{"compound": "As2 Ge2 Sr1", "space_group": "R-3m", "system": "freestanding sheet, 3-layer", "method": "rev-vdW-DF2", "cleavage energy [J/m²]": 0.8}
{"compound": "N1 Ti1 W1", "space_group": "I4_1md", "system": "substitutional P impurity at the N site, 1 of 10 replaced", "method": "optB88-vdW", "electronic DOS in a window of about ±0.4 eV centered on the Fermi energy [states/eV per atom]": 0.573}
{"compound": "antifluorite sodium selenide", "space_group": "Fm-3m", "system": "substitutional P impurity at the Se site, 1 of 8 replaced", "method": "DD-r2SCANH", "total magnetic moment per cell [Bohr magnetons]": 1, "maximum spin magnetic moment on a single atom [Bohr magnetons]": 0.336}
{"compound": "Cd7 Mg1 Te8", "space_group": "Cm", "system": "substitutional S impurity at the Te site (site 3 of 8), 1 of 24 replaced", "method": "MACE-MPA-0 (machine-learned potential)", "substitution energy [eV]": -0.1}
{"compound": "Hg1 S6 Zn5", "space_group": "P3m1", "system": "neutral Zn monovacancy (site 3 of 5), supercell of 36 atoms", "method": "r2SCAN", "mean outward NN displacement Δr around the defect [Å]": -0.004, "maximum host-atom displacement Δr_max [Å]": 0.098}
{"compound": "SrSiV2O8", "space_group": "P-3", "method": "BEEF-vdW", "computed lowest direct bandgap [eV]": 3.118}
{"compound": "Au1 Ba2 N1", "space_group": "R3m", "method": "BEEF-vdW", "remark": "doubtful: it includes the strain energy of another functional's geometry", "formation energy per atom [eV/atom]": -0.7}
{"compound": "Al4 Ga2 Pt1 Y1", "space_group": "P4/mmm", "method": "r2SCAN", "atomic volume [A^3/atom]": 18}
{"compound": "N4 Nb1 O2 Ta1 Y2", "space_group": "Pm", "method": "r2SCAN", "harmonic mean of the directional hole effective masses [m_0]": 0.929, "G_VRH [GPa]": 71.98, "polycrystalline Young's modulus (Hill) [GPa]": 190.6, "mixing energy relative to YNbN2O and YTaN2O in the Pmc21 structure [meV atom⁻¹]": 0.448, "Hill-averaged Poisson ratio": 0.324, "polycrystalline longitudinal sound velocity [km s⁻¹]": 6.343}
{"compound": "Pb4CdS5", "space_group": "Immm", "system": "(001) surface, 10.3 Å film", "method": "HSE12s", "computed lowest direct bandgap [eV]": 0.696}
{"compound": "Ba1 O6 Ru2", "space_group": "Pbam", "method": "HSE06", "remark": "doubtful: it includes the strain energy of another functional's geometry", "formation energy per atom [eV/atom]": -1.2}
{"compound": "N2 Te1 Zr2", "space_group": "P-3m1", "system": "substitutional Nb impurity at the Zr site, 1 of 12 replaced", "method": "r2SCAN", "a-axis lattice constant [Å]": 3.693, "lattice parameter c [Å]": 7.053, "⟨d⟩ from the doped site to its 4 NNs [Å]": 2.068, "lattice volume change on a per-atom basis [%]": -0.753}
{"compound": "Ba1 La1 O6 Ti2", "space_group": "P4/mmm", "system": "substitutional Sr impurity at the Ba site, 1 of 4 replaced", "method": "r2SCAN+SOC", "remark": "doubtful: it includes the strain energy of another functional's geometry", "substitution energy [eV]": -0.1}
{"compound": "Hf4 Rh5 Sc1", "space_group": "P4/mmm", "system": "(1 0 1) slab, film thickness 6.3 Å", "method": "PBEsol", "electronic DOS in a window of about ±0.2 eV centered on the Fermi energy [states/eV per atom]": 0.848}
{"compound": "Rh1 Sr1 Zn1", "space_group": "Pnma", "method": "HSE06", "computed band-gap energy [eV]": 0.0}
{"compound": "O3 Sr1 V1", "space_group": "P2_1/m", "system": "(0 1 0) slab, film thickness 7.9 Å", "method": "LDA", "maximum spin magnetic moment on a single atom [Bohr magnetons]": 0.962}
{"compound": "Ag2 Cu3", "space_group": "P4/nmm", "system": "(1 1 0) slab, film thickness 8.1 Å", "method": "PBEsol", "electronic DOS in a window of about ±0.2 eV centered on the Fermi energy [states/eV per atom]": 0.303}
{"compound": "Al7P5Sb2", "space_group": "Cm", "system": "Ru substituting for Al (site 1 of 7), 1 in 21", "method": "r2SCAN", "remark": "doubtful: the moment doesn't fit the electron count, so bands are partly filled on this k-mesh", "total magnetic moment per cell [Bohr magnetons]": 1.653, "maximum spin magnetic moment on a single atom [Bohr magnetons]": 0.810}
{"compound": "Br1 O4 Tl1", "space_group": "Pnma", "method": "HSE06", "computed band-gap energy [eV]": 4.5}
{"compound": "Ba1 Ir1 O6 Sb1", "space_group": "P312", "method": "HISS", "conduction-band effective mass [m_0]": 2.12}
{"compound": "AlB2As3", "space_group": "I-4m2", "system": "(100) surface, 5.3 Å film", "method": "r2SCAN", "WF [eV]": 5.0}
{"compound": "α-arsenic telluride", "space_group": "C2/m", "system": "substitutional Au impurity at the As site (6-fold site), 1 of 12 replaced", "method": "MS1", "computed energy gap between occupied and unoccupied states [eV]": 0.000}
{"compound": "BaSr", "space_group": "I41/amd", "system": "(110) surface, 10.1 Å film", "method": "N12-SX", "computed band-gap energy [eV]": 0.0}
{"compound": "Bi2 Mg1 Te4", "space_group": "R-3m", "system": "freestanding sheet, 1 layer thick", "method": "HISS", "ionization potential [eV]": 5.7}